DFT results

indium on the aluminum site near the interface of a-Al2O3 on a-In3GaZn2O8, 1.1 Å into the amorphous Al2O3 from interface 2, at a site bonded to 4 O | HISS (remark: one site in one model; shallow levels aren't counted) | lowest-formation-energy charge state across the whole amorphous In3GaZn2O8 band gap: 0.00 e
Ge on In's site near the interface of amorphous HfO2 on amorphous In3GaZn2O8, 0.7 Å into the amorphous In3GaZn2O8 from interface 2, at a site bonded to 6 O | hybrid DFT (HSE06) (remark: one site in one model; shallow levels aren't counted) | lowest-formation-energy charge state across the whole amorphous In3GaZn2O8 band gap: 1 e